HISS predicts that a near-interfacial N-centered dangling bond (back-bond atoms: 2 Si) in a nitrided-SiO₂-on-Si(110) structure (depth in Si = 0.2 Å, relative to interface 2) (remark: one site in one model; the defect moves or rebonds away from this site; the same calculation in HSE06 failed its lab check) has a +1/0 trap level above the silicon valence band edge of 0.67 eV.